Relaxed structures from a DFT study of Ru substituting for Si at the Σ9 (221)[1-10] symmetric tilt grain boundary in fluorite CoSi2

They can include metastable forms and reference structures, such as a clean host or a free molecule. Learned potentials proposed many of the starting structures, and made any amorphous part.

A periodic cell (Co84RuSi167), relaxed in r2SCAN with the first 42 atoms held:
252
Lattice="11.276 0 0 0 11.276 0 0 0 24.9794" pbc="T T T"
Si 0.94 6.16 0.242
Si 4.698 6.16 0.242
Si 8.457 6.16 0.242
Co 2.819 4.987 0.597
Co 6.578 4.987 0.597
Co 10.336 4.987 0.597
Si 0.94 3.656 0.816
Si 4.698 3.656 0.816
Si 8.457 3.656 0.816
Si 2.819 9.243 1.074
Si 6.578 9.243 1.074
Si 10.336 9.243 1.074
Co 0.94 8.095 1.354
Co 4.698 8.095 1.354
Co 8.457 8.095 1.354
Si 2.819 6.859 1.876
Si 6.578 6.859 1.876
Si 10.336 6.859 1.876
Si 0.94 1.265 1.994
Si 4.698 1.265 1.994
Si 8.457 1.265 1.994
Si 0.94 6.903 22.986
Si 4.698 6.903 22.986
Si 8.457 6.903 22.986
Si 2.819 1.221 23.104
Si 6.578 1.221 23.104
Si 10.336 1.221 23.104
Co 0.94 2.457 23.626
Co 4.698 2.457 23.626
Co 8.457 2.457 23.626
Si 2.819 3.605 23.905
Si 6.578 3.605 23.905
Si 10.336 3.605 23.905
Si 0.94 9.294 24.164
Si 4.698 9.294 24.164
Si 8.457 9.294 24.164
Co 2.819 10.625 24.382
Co 6.578 10.625 24.382
Co 10.336 10.625 24.382
Si 0.94 0.522 24.738
Si 4.698 0.522 24.738
Si 8.457 0.522 24.738
Co 2.819 0.003 2.1
Co 6.578 0.001 2.103
Co 10.339 0.001 2.104
Si 2.82 4.378 2.748
Si 6.578 4.371 2.744
Si 10.337 4.372 2.745
Si 0.942 9.978 2.71
Si 4.699 9.979 2.711
Si 8.458 9.98 2.714
Co 0.941 3.128 3.111
Co 4.699 3.129 3.112
Co 8.458 3.128 3.112
Si 2.821 1.867 3.574
Si 6.579 1.862 3.581
Si 10.338 1.865 3.578
Si 0.94 7.48 3.612
Si 4.701 7.483 3.612
Si 8.458 7.483 3.612
Co 6.582 6.243 4.073
Co 10.335 6.244 4.074
Co 2.822 6.252 4.082
Si 2.825 10.647 4.402
Si 6.581 10.65 4.408
Si 10.337 10.649 4.408
Si 0.942 4.984 4.513
Si 4.7 4.983 4.515
Si 8.459 4.976 4.518
Co 0.944 9.398 4.87
Co 4.704 9.398 4.873
Co 8.46 9.399 4.879
Si 0.944 2.505 5.356
Si 4.708 2.504 5.357
Si 8.457 2.494 5.356
Si 2.825 8.135 5.389
Si 6.582 8.134 5.367
Si 10.342 8.136 5.368
Co 2.829 1.243 5.758
Co 6.582 1.236 5.77
Co 10.339 1.242 5.767
Si 0.948 11.274 6.185
Si 4.704 11.262 6.217
Si 8.462 11.261 6.224
Si 2.826 5.613 6.28
Si 6.589 5.577 6.264
Si 10.337 5.579 6.264
Co 0.949 4.339 6.742
Co 4.702 4.335 6.744
Co 8.465 4.31 6.749
Si 0.941 8.739 7.074
Si 4.712 8.734 7.073
Si 8.463 8.729 7.083
Si 2.827 3.073 7.164
Si 6.578 3.063 7.183
Si 10.351 3.067 7.185
Co 2.827 7.501 7.622
Co 6.582 7.464 7.569
Co 10.349 7.464 7.571
Si 2.834 0.61 7.978
Si 6.579 0.602 7.997
Si 10.341 0.614 7.995
Si 4.708 6.216 8.048
Si 8.464 6.209 8.039
Si 0.953 6.217 8.052
Co 0.946 10.642 8.362
Co 4.704 10.61 8.406
Co 8.468 10.624 8.422
Si 6.602 9.37 8.821
Si 10.33 9.371 8.818
Si 0.965 3.716 8.932
Si 4.694 3.712 8.939
Si 8.464 3.662 8.945
Si 2.826 9.404 8.87
Co 2.823 2.411 9.441
Co 6.543 2.413 9.466
Co 10.392 2.42 9.476
Si 6.586 6.844 9.725
Si 10.349 6.853 9.732
Si 8.463 1.199 9.797
Si 2.85 6.918 9.756
Si 4.681 1.146 9.854
Si 0.976 1.153 9.871
Co 8.464 5.578 10.295
Co 1.008 5.617 10.366
Co 4.664 5.639 10.366
Si 0.918 9.992 10.448
Si 2.839 4.295 10.517
Si 6.562 4.352 10.498
Si 10.37 4.368 10.488
Si 4.753 9.952 10.529
Si 8.469 9.956 10.6
Co 6.585 8.718 11.044
Co 10.402 8.751 11.048
Si 1.034 7.634 11.293
Si 8.484 7.591 11.365
Si 4.643 7.672 11.4
Co 2.791 9.126 11.388
Si 6.503 1.787 11.717
Si 10.387 1.833 11.717
Si 2.82 1.87 11.696
Co 8.471 0.517 11.946
Co 4.439 0.278 12.027
Co 1.27 0.172 12.094
Si 6.56 10.607 12.231
Si 10.372 10.643 12.201
Si 6.548 5.033 12.731
Si 10.395 5.043 12.721
Si 2.805 5.116 12.703
Co 8.435 6.195 13.043
Co 4.702 6.272 13.064
Co 0.98 6.351 13.101
Si 10.22 7.436 13.326
Si 2.918 7.643 13.269
Si 6.596 7.579 13.278
Ru 0.7 9.019 13.328
Si 2.925 10.32 13.414
Si 0.99 1.883 13.536
Si 4.657 1.895 13.544
Si 8.463 1.989 13.56
Co 6.525 3.065 13.811
Co 10.413 3.078 13.794
Co 2.809 3.158 13.775
Si 8.46 4.325 14.318
Si 0.962 4.406 14.317
Si 4.689 4.38 14.324
Si 6.571 10.061 14.499
Si 10.332 10.193 14.612
Co 8.457 0.039 14.701
Co 1.138 11.203 14.739
Co 4.585 11.193 14.724
Si 6.531 1.251 15.231
Si 10.398 1.299 15.233
Si 1.012 6.947 15.248
Si 8.485 6.91 15.188
Si 4.647 7.001 15.177
Si 2.847 1.349 15.255
Co 2.76 8.576 15.322
Co 6.597 8.135 15.581
Co 10.41 8.191 15.555
Si 2.831 3.794 16.063
Si 6.565 3.795 16.068
Si 10.375 3.803 16.066
Si 4.746 9.395 16.109
Si 8.46 9.389 16.066
Si 0.908 9.459 16.207
Co 8.478 5.018 16.5
Co 0.986 5.068 16.517
Co 4.673 5.094 16.497
Si 8.457 0.661 16.944
Si 2.833 6.365 16.935
Si 4.694 0.638 16.959
Si 0.971 0.667 16.973
Si 6.597 6.277 16.968
Si 10.342 6.298 16.955
Co 2.839 1.935 17.409
Co 6.564 1.908 17.382
Co 10.358 1.914 17.379
Si 2.816 8.817 17.815
Si 6.59 8.761 17.843
Si 0.951 3.187 17.873
Si 4.709 3.202 17.86
Si 8.46 3.151 17.861
Si 10.335 8.774 17.854
Co 8.463 10.029 18.25
Co 4.702 10.018 18.277
Co 0.936 10.057 18.334
Si 2.834 0.03 18.724
Si 6.58 0.017 18.71
Si 10.327 0.032 18.714
Si 8.463 5.647 18.717
Si 0.943 5.657 18.74
Si 4.707 5.658 18.736
Co 2.821 6.938 19.149
Co 6.585 6.902 19.195
Co 10.339 6.908 19.188
Si 6.58 2.535 19.595
Si 10.34 2.54 19.597
Si 2.826 2.552 19.617
Si 0.936 8.177 19.636
Si 4.711 8.169 19.632
Si 8.457 8.171 19.624
Co 0.94 3.802 20.093
Co 4.707 3.804 20.09
Co 8.459 3.792 20.084
Si 2.822 5.058 20.539
Si 8.458 10.649 20.478
Si 0.942 10.662 20.532
Si 4.701 10.653 20.492
Si 6.585 5.04 20.562
Si 10.335 5.043 20.559
Co 2.824 0.648 20.913
Co 6.58 0.641 20.905
Co 10.333 0.646 20.909
Si 0.938 1.882 21.363
Si 4.705 1.882 21.36
Si 8.454 1.876 21.36
Si 2.821 7.516 21.379
Si 6.581 7.511 21.396
Si 10.337 7.51 21.394
Co 0.941 8.773 21.877
Co 4.701 8.774 21.87
Co 8.457 8.775 21.867
Si 2.822 10.024 22.234
Si 6.58 10.027 22.23
Si 10.332 10.026 22.231
Si 8.458 4.348 22.258
Si 0.94 4.353 22.262
Si 4.701 4.351 22.261
Co 2.821 5.642 22.85
Co 6.58 5.642 22.875
Co 10.334 5.641 22.871

A periodic cell (Co84RuSi167), relaxed in r2SCAN with the first 42 atoms held:
252
Lattice="11.276 0 0 0 11.276 0 0 0 24.9794" pbc="T T T"
Si 0.94 6.16 0.242
Si 4.698 6.16 0.242
Si 8.457 6.16 0.242
Co 2.819 4.987 0.597
Co 6.578 4.987 0.597
Co 10.336 4.987 0.597
Si 0.94 3.656 0.816
Si 4.698 3.656 0.816
Si 8.457 3.656 0.816
Si 2.819 9.243 1.074
Si 6.578 9.243 1.074
Si 10.336 9.243 1.074
Co 0.94 8.095 1.354
Co 4.698 8.095 1.354
Co 8.457 8.095 1.354
Si 2.819 6.859 1.876
Si 6.578 6.859 1.876
Si 10.336 6.859 1.876
Si 0.94 1.265 1.994
Si 4.698 1.265 1.994
Si 8.457 1.265 1.994
Si 0.94 6.903 22.986
Si 4.698 6.903 22.986
Si 8.457 6.903 22.986
Si 2.819 1.221 23.104
Si 6.578 1.221 23.104
Si 10.336 1.221 23.104
Co 0.94 2.457 23.626
Co 4.698 2.457 23.626
Co 8.457 2.457 23.626
Si 2.819 3.605 23.905
Si 6.578 3.605 23.905
Si 10.336 3.605 23.905
Si 0.94 9.294 24.164
Si 4.698 9.294 24.164
Si 8.457 9.294 24.164
Co 2.819 10.625 24.382
Co 6.578 10.625 24.382
Co 10.336 10.625 24.382
Si 0.94 0.522 24.738
Si 4.698 0.522 24.738
Si 8.457 0.522 24.738
Co 2.818 -0.001 2.108
Co 6.579 0 2.103
Co 10.339 0 2.108
Si 2.819 4.371 2.746
Si 6.578 4.369 2.745
Si 10.337 4.37 2.745
Si 0.941 9.977 2.718
Si 4.7 9.979 2.716
Si 8.458 9.979 2.716
Co 0.941 3.125 3.117
Co 4.699 3.125 3.115
Co 8.457 3.125 3.116
Si 2.821 1.859 3.586
Si 6.579 1.856 3.584
Si 10.337 1.86 3.586
Si 0.941 7.482 3.614
Si 4.699 7.484 3.612
Si 8.459 7.484 3.612
Co 2.821 6.248 4.072
Co 6.58 6.248 4.071
Co 10.338 6.248 4.072
Si 2.825 10.646 4.412
Si 6.581 10.641 4.409
Si 10.337 10.647 4.411
Si 0.941 4.983 4.513
Si 4.7 4.982 4.505
Si 8.459 4.982 4.505
Co 0.943 9.399 4.884
Co 4.702 9.397 4.88
Co 8.462 9.397 4.88
Si 0.944 2.504 5.365
Si 4.706 2.49 5.359
Si 8.458 2.49 5.359
Si 2.823 8.135 5.377
Si 6.582 8.135 5.373
Si 10.341 8.135 5.377
Co 2.826 1.233 5.777
Co 6.583 1.219 5.774
Co 10.339 1.233 5.777
Si 4.701 11.248 6.242
Si 8.466 11.248 6.242
Si 0.945 11.264 6.214
Si 2.825 5.591 6.26
Si 6.583 5.586 6.262
Si 10.341 5.592 6.261
Co 0.945 4.348 6.748
Co 4.7 4.333 6.728
Co 8.467 4.333 6.729
Si 6.584 3.07 7.144
Si 0.946 8.729 7.093
Si 4.703 8.726 7.086
Si 8.464 8.726 7.087
Si 2.82 3.075 7.16
Si 10.348 3.075 7.16
Co 2.828 7.464 7.583
Co 6.584 7.469 7.575
Co 10.341 7.464 7.582
Si 2.823 0.61 8.009
Si 6.586 0.567 7.995
Si 10.35 0.609 8.009
Si 0.947 6.224 8.072
Si 4.711 6.21 8.057
Si 8.461 6.211 8.057
Co 0.95 10.624 8.407
Co 4.681 10.589 8.44
Co 8.493 10.59 8.439
Si 6.588 9.376 8.843
Si 4.704 3.701 8.919
Si 8.47 3.7 8.919
Si 0.949 3.76 8.948
Si 2.81 9.344 8.881
Si 10.365 9.345 8.879
Co 6.587 2.425 9.385
Co 2.799 2.461 9.431
Co 10.377 2.46 9.431
Si 2.83 6.854 9.738
Si 6.587 6.868 9.733
Si 10.343 6.854 9.737
Si 0.951 1.175 9.84
Si 4.697 1.198 9.766
Si 8.478 1.198 9.766
Co 4.73 5.585 10.343
Co 8.442 5.585 10.342
Co 0.948 5.685 10.436
Si 6.586 4.303 10.486
Si 2.826 4.352 10.506
Si 10.347 4.353 10.506
Si 0.951 9.973 10.547
Si 4.652 9.94 10.608
Si 8.524 9.941 10.607
Co 6.588 8.762 11.073
Co 2.647 8.631 11.17
Co 10.528 8.634 11.167
Si 4.686 7.611 11.364
Si 8.491 7.611 11.363
Si 2.801 1.872 11.684
Si 6.589 1.891 11.673
Si 10.378 1.872 11.685
Co 4.702 0.538 11.904
Co 8.476 0.539 11.905
Co 0.952 0.434 12.035
Si 2.883 10.612 12.22
Si 10.295 10.614 12.219
Si 6.589 10.661 12.232
Si 6.593 5.103 12.688
Si 2.78 5.171 12.674
Si 10.408 5.172 12.674
Co 0.956 6.486 13.016
Co 4.738 6.28 13.072
Co 8.447 6.281 13.072
Si 2.902 7.576 13.282
Si 6.592 7.624 13.287
Si 10.282 7.573 13.277
Ru 0.945 9.233 13.276
Si 4.702 2.034 13.509
Si 8.482 2.035 13.509
Si 0.953 2.042 13.555
Co 2.812 3.211 13.769
Co 6.591 3.171 13.8
Co 10.37 3.212 13.771
Si 4.711 4.416 14.33
Si 8.47 4.416 14.33
Si 0.954 4.501 14.274
Si 6.591 10.052 14.488
Co 4.728 0.049 14.621
Co 8.451 0.05 14.622
Si 2.834 10.209 14.586
Si 10.345 10.213 14.587
Co 0.952 0.125 14.79
Si 6.588 1.329 15.209
Si 2.853 1.378 15.223
Si 10.325 1.379 15.223
Si 0.954 6.845 15.239
Si 4.685 6.95 15.203
Si 8.498 6.951 15.202
Co 2.743 8.223 15.529
Co 10.44 8.224 15.527
Co 6.591 8.161 15.589
Si 4.704 9.42 16.047
Si 8.475 9.42 16.047
Si 2.834 3.809 16.064
Si 6.59 3.813 16.07
Si 10.347 3.809 16.065
Si 0.951 9.488 16.175
Co 0.952 5.009 16.517
Co 4.697 5.059 16.522
Co 8.482 5.06 16.522
Si 4.72 0.656 16.911
Si 8.456 0.657 16.912
Si 0.95 0.708 16.996
Si 2.819 6.314 16.955
Si 6.588 6.298 16.976
Si 10.358 6.315 16.954
Co 2.857 1.933 17.394
Co 6.587 1.916 17.377
Co 10.318 1.933 17.394
Si 2.816 8.787 17.846
Si 6.587 8.77 17.842
Si 10.358 8.787 17.844
Si 0.948 3.166 17.881
Si 4.72 3.186 17.873
Si 8.452 3.185 17.872
Co 4.7 10.031 18.233
Co 8.472 10.031 18.233
Co 0.948 10.071 18.32
Si 2.841 0.04 18.709
Si 6.585 0.019 18.697
Si 10.328 0.04 18.71
Si 0.948 5.649 18.728
Si 4.708 5.663 18.738
Si 8.464 5.664 18.739
Co 2.82 6.918 19.184
Co 6.585 6.914 19.204
Co 10.35 6.919 19.183
Si 2.832 2.547 19.607
Si 6.583 2.538 19.595
Si 10.335 2.547 19.607
Si 0.945 8.185 19.629
Si 4.704 8.18 19.616
Si 8.462 8.18 19.616
Co 0.944 3.796 20.098
Co 4.71 3.804 20.096
Co 8.456 3.804 20.095
Si 0.942 10.66 20.525
Si 4.703 10.65 20.468
Si 8.459 10.65 20.468
Si 2.822 5.048 20.557
Si 6.581 5.049 20.569
Si 10.34 5.048 20.556
Co 2.827 0.645 20.908
Co 6.58 0.639 20.898
Co 10.333 0.646 20.908
Si 0.941 1.877 21.363
Si 4.705 1.879 21.36
Si 8.453 1.879 21.359
Si 2.821 7.514 21.392
Si 6.58 7.517 21.4
Si 10.339 7.514 21.392
Co 0.941 8.775 21.876
Co 4.699 8.777 21.864
Co 8.459 8.777 21.864
Si 2.823 10.028 22.23
Si 6.579 10.028 22.226
Si 10.333 10.028 22.23
Si 0.941 4.354 22.264
Si 4.7 4.352 22.265
Si 8.458 4.352 22.265
Co 2.821 5.643 22.871
Co 6.579 5.646 22.884
Co 10.335 5.643 22.87

A periodic cell (Co84RuSi167), relaxed in r2SCAN with the first 42 atoms held:
252
Lattice="11.276 0 0 0 11.276 0 0 0 24.9794" pbc="T T T"
Si 0.94 6.16 0.242
Si 4.698 6.16 0.242
Si 8.457 6.16 0.242
Co 2.819 4.987 0.597
Co 6.578 4.987 0.597
Co 10.336 4.987 0.597
Si 0.94 3.656 0.816
Si 4.698 3.656 0.816
Si 8.457 3.656 0.816
Si 2.819 9.243 1.074
Si 6.578 9.243 1.074
Si 10.336 9.243 1.074
Co 0.94 8.095 1.354
Co 4.698 8.095 1.354
Co 8.457 8.095 1.354
Si 2.819 6.859 1.876
Si 6.578 6.859 1.876
Si 10.336 6.859 1.876
Si 0.94 1.265 1.994
Si 4.698 1.265 1.994
Si 8.457 1.265 1.994
Si 0.94 6.903 22.986
Si 4.698 6.903 22.986
Si 8.457 6.903 22.986
Si 2.819 1.221 23.104
Si 6.578 1.221 23.104
Si 10.336 1.221 23.104
Co 0.94 2.457 23.626
Co 4.698 2.457 23.626
Co 8.457 2.457 23.626
Si 2.819 3.605 23.905
Si 6.578 3.605 23.905
Si 10.336 3.605 23.905
Si 0.94 9.294 24.164
Si 4.698 9.294 24.164
Si 8.457 9.294 24.164
Co 2.819 10.625 24.382
Co 6.578 10.625 24.382
Co 10.336 10.625 24.382
Si 0.94 0.522 24.738
Si 4.698 0.522 24.738
Si 8.457 0.522 24.738
Co 2.819 0.001 2.104
Co 6.579 0.003 2.1
Co 10.339 0.001 2.105
Si 2.819 4.377 2.747
Si 6.58 4.371 2.746
Si 10.341 4.376 2.747
Si 0.942 9.98 2.734
Si 4.698 9.983 2.712
Si 8.461 9.983 2.712
Co 0.942 3.129 3.114
Co 4.694 3.128 3.115
Co 8.466 3.127 3.115
Si 2.817 1.857 3.594
Si 6.58 1.87 3.567
Si 10.344 1.856 3.594
Si 0.944 7.506 3.625
Si 4.702 7.491 3.612
Si 8.46 7.491 3.612
Co 2.821 6.262 4.07
Co 6.582 6.254 4.067
Co 10.342 6.261 4.067
Si 2.823 10.656 4.416
Si 6.583 10.655 4.403
Si 10.345 10.655 4.416
Si 0.945 4.994 4.5
Si 4.7 4.994 4.499
Si 8.464 4.994 4.497
Co 0.948 9.422 4.92
Co 4.705 9.406 4.875
Co 8.464 9.406 4.874
Si 0.949 2.509 5.359
Si 4.689 2.505 5.36
Si 8.484 2.502 5.359
Si 2.827 8.145 5.383
Si 6.584 8.145 5.371
Si 10.345 8.146 5.375
Co 6.586 1.256 5.746
Co 2.805 1.227 5.797
Co 10.37 1.226 5.798
Si 4.711 -0.001 6.206
Si 8.464 0.001 6.203
Si 2.824 5.614 6.26
Si 6.589 5.612 6.261
Si 10.352 5.607 6.255
Si 0.951 11.235 6.344
Co 0.952 4.36 6.726
Co 4.702 4.362 6.723
Co 8.478 4.358 6.72
Si 2.828 3.091 7.149
Si 6.589 3.108 7.112
Si 4.711 8.747 7.086
Si 8.467 8.746 7.083
Si 0.954 8.753 7.132
Si 10.354 3.09 7.152
Co 2.838 7.483 7.585
Co 6.59 7.487 7.585
Co 10.347 7.478 7.57
Si 2.816 0.604 8.025
Si 6.593 0.645 7.969
Si 10.367 0.606 8.028
Si 0.957 6.231 8.064
Si 4.714 6.242 8.058
Si 8.47 6.241 8.05
Co 4.731 10.64 8.387
Co 8.453 10.643 8.384
Co 0.955 10.585 8.599
Si 6.596 9.398 8.841
Si 10.312 9.39 8.831
Si 0.959 3.734 8.915
Si 4.706 3.764 8.915
Si 8.491 3.757 8.911
Si 2.871 9.393 8.853
Co 2.826 2.475 9.403
Co 6.6 2.52 9.36
Co 10.372 2.472 9.41
Si 8.466 1.247 9.714
Si 4.73 1.253 9.695
Si 10.365 6.928 9.743
Si 0.963 1.214 9.845
Si 2.83 6.94 9.759
Si 6.596 6.921 9.752
Co 8.498 5.656 10.345
Co 0.964 5.586 10.391
Co 4.694 5.662 10.363
Si 2.843 4.353 10.489
Si 6.598 4.409 10.472
Si 10.354 4.358 10.484
Si 4.733 10.059 10.581
Si 8.47 10.053 10.579
Co 10.448 8.892 11.04
Co 6.599 8.792 11.098
Co 2.744 8.91 11.092
Si 0.96 7.626 11.256
Si 4.644 7.719 11.383
Si 8.552 7.709 11.368
Si 2.81 1.881 11.662
Si 10.405 1.871 11.665
Si 6.624 2.08 11.677
Co 4.817 0.693 11.838
Co 0.99 0.328 11.945
Co 8.425 0.666 11.864
Si 6.608 10.715 12.239
Si 10.225 10.71 12.248
Si 3.046 10.74 12.28
Si 2.8 5.123 12.695
Si 6.576 5.118 12.708
Si 10.373 5.112 12.692
Co 4.7 6.314 13.048
Co 8.462 6.304 13.035
Co 0.949 6.346 13.092
Si 10.286 7.527 13.337
Si 2.869 7.571 13.31
Si 6.585 7.62 13.272
Ru 0.873 9.086 13.255
Si 0.956 1.921 13.488
Si 4.72 2.064 13.519
Si 8.454 2.058 13.533
Co 10.383 3.15 13.76
Co 2.796 3.156 13.759
Co 6.586 3.216 13.869
Si 0.949 4.409 14.322
Si 4.682 4.433 14.329
Si 8.489 4.429 14.325
Co 4.699 0.004 14.497
Co 8.441 0.016 14.541
Si 6.578 10.011 14.463
Si 2.794 10.148 14.571
Si 10.343 10.169 14.586
Co 0.943 0.069 14.827
Si 2.836 1.337 15.209
Si 6.572 1.301 15.184
Si 10.326 1.339 15.214
Si 4.676 6.927 15.206
Si 8.487 6.928 15.2
Si 0.946 6.806 15.284
Co 6.581 8.144 15.584
Co 2.738 8.191 15.557
Co 10.43 8.194 15.557
Si 4.689 9.405 16.027
Si 8.468 9.403 16.033
Si 2.827 3.779 16.064
Si 6.583 3.809 16.099
Si 10.341 3.779 16.064
Si 0.941 9.452 16.204
Co 4.685 5.042 16.528
Co 8.481 5.043 16.524
Co 0.944 4.969 16.556
Si 4.709 0.626 16.873
Si 8.447 0.629 16.882
Si 0.943 0.678 17.008
Si 2.808 6.283 16.976
Si 6.581 6.282 16.975
Si 10.354 6.286 16.974
Co 2.856 1.9 17.383
Co 6.575 1.879 17.356
Co 10.305 1.901 17.386
Si 6.58 8.752 17.835
Si 0.942 3.126 17.889
Si 4.714 3.164 17.871
Si 8.441 3.162 17.867
Si 2.81 8.77 17.859
Si 10.349 8.77 17.859
Co 4.696 10.02 18.215
Co 8.462 10.019 18.221
Co 0.941 10.051 18.339
Si 2.837 0.02 18.713
Si 6.578 0.002 18.697
Si 10.32 0.019 18.713
Si 0.942 5.633 18.749
Si 4.701 5.649 18.741
Si 8.46 5.649 18.739
Co 2.816 6.904 19.197
Co 6.58 6.901 19.201
Co 10.343 6.904 19.195
Si 2.831 2.53 19.6
Si 6.578 2.52 19.58
Si 10.327 2.531 19.602
Si 0.94 8.167 19.641
Si 4.702 8.17 19.613
Si 8.455 8.169 19.615
Co 0.941 3.773 20.099
Co 4.707 3.789 20.093
Co 8.448 3.788 20.091
Si 4.701 10.641 20.458
Si 8.454 10.642 20.461
Si 0.939 10.654 20.534
Si 2.82 5.032 20.561
Si 6.577 5.037 20.568
Si 10.335 5.031 20.559
Co 2.827 0.635 20.908
Co 6.577 0.63 20.896
Co 10.327 0.636 20.909
Si 0.939 1.863 21.369
Si 4.704 1.87 21.361
Si 8.448 1.87 21.36
Si 2.82 7.508 21.397
Si 6.579 7.511 21.397
Si 10.337 7.508 21.397
Co 0.939 8.772 21.881
Co 4.698 8.774 21.86
Co 8.457 8.774 21.861
Si 2.823 10.022 22.234
Si 6.576 10.024 22.228
Si 10.33 10.022 22.233
Si 0.94 4.348 22.263
Si 4.7 4.348 22.262
Si 8.455 4.348 22.261
Co 2.821 5.641 22.87
Co 6.578 5.644 22.881
Co 10.335 5.64 22.869
